DFT results

| Formula | Space group | Method | Calculated band gap [eV] |
|---|---|---|---|
| NaTlReF$_{6}$ | P$\bar{3}$1c | DFT (r2SCAN) | 2.72 |
| Li$_{4}$CrRhO$_{6}$ | P1 | hybrid DFT (HSE06) | 1.78 |
| Ag3IrCl6F2 | C2/m | hybrid DFT (HSE06) | 0.00 |
| MnHfSnO6 | P42nm | hybrid DFT (HSE06) | 2.77 |
| LaInTeO$_{6}$ | P312 | hybrid DFT (HSE06) | 4.68 |
| Ca3Rh2As3 | Cmcm | DFT (r2SCAN) | 0.00 |
| C$_{10}$H$_{16}$B$_{2}$Cl$_{6}$P$_{2}$ | Cmc2$_{1}$ | hybrid DFT (HSE06) | 5.16 |
| FeRuPt$_{6}$ | C2/m | hybrid DFT (HSE06) | 0.00 |